DFT results

## reaction 3 Mo(CO)6(g) + SiCl4(g) + 2 H2(g) → Mo3Si(s) + 18 CO(g) + 4 HCl(g)
ωB97M-V with measured sublimation enthalpies and rev-vdW-DF2's formation energy of the solid results
remark: this method missed its lab check
reaction enthalpy at 298 K: 8.27 eV

## reaction MoO2Br2(g) + 5/3 Si3H8(g) → MoSi2(s) + SiBr2(g) + 2 SiO(g) + 20/3 H2(g)
ωB97M(2) with measured sublimation enthalpies and rev-vdW-DF2's formation energy of the solid results
remark: the same calculation in ωB97M-V missed its lab check
reaction enthalpy at 298 K: 0.05 eV

## reaction 2 TaI5(g) + 11 Al(CH3)3(g) → Ta2Al(s) + 10 Al(CH3)2I(g) + 13 CH3(g)
CCSD(T) with measured sublimation enthalpies and rev-vdW-DF2's formation energy of the solid results
reaction enthalpy at 298 K: 16.26 eV

## RuH2(PF3)4/SiH2I2 process 2 RuH2(PF3)4 (gas) + 6 SiH2I2 (gas) -> Ru2Si3 (solid) + 3 SiI4 (gas) + 8 PF3 (gas) + 8 H2 (gas)
CCSD(T) with measured sublimation enthalpies and rev-vdW-DF2's formation energy of the solid results
reaction enthalpy at 298 K: 0.83 eV